Simulation summary

With r2SCAN meta-GGA, we obtain for a neutral Cu vacancy in Pt2CuGa [I4/mmm] (32-atom cell) an average outward movement of the atoms coordinating the defect site of -0.029 Å and a maximum change in position of a host atom of 0.062 Å.

With DFT (PBEsol), we obtain for the (110) surface of Nb2FePd [P4/mmm] (7.9 Å film) an electronic density of states near the Fermi level (within about 0.2 eV) of 0.865 states/eV per atom.

Calculations on TaMo3W2Al2 [I4mm] with r2SCAN meta-GGA yield a polycrystalline shear wave velocity of 2.422 km s⁻¹ and a Debye temperature from elastic wave velocities of 323.4 K.

Calculations on the point defect Y_Al^{0} (site 2 of 2) in Y5ScAl4 [P4/mmm] (40-atom cell) with vdW-DF2 yield an electronic density of states near the Fermi level (within about 0.4 eV) of 0.814 states/eV per atom.

Calculations on the point defect Ta_Cu^{0} in TaCuGe [Pnma] (24-atom cell, from the pure elements) with DFT (PBEsol) yield an energy of formation of 1.1 eV.

Calculations on ZrTa7C4 [P3m1] with DFT (PBEsol) yield a formation energy from the elements of -0.6 eV atom⁻¹.

Calculations on Ga6AlInAs7Sb [Cm] with r2SCAN meta-GGA yield a directional harmonic mean hole mass ⟨1/mh*⟩⁻¹ of 0.137 m0 and a ΔH_mix relative to Ga6Al2As7Sb (Cm) and Ga6In2As7Sb (Cm) of 2.316 meV atom⁻¹.

With HISS, we obtain for the NiAs-type CoSb(11-20) surface (7.6 Å film) a work function of 5.2 eV.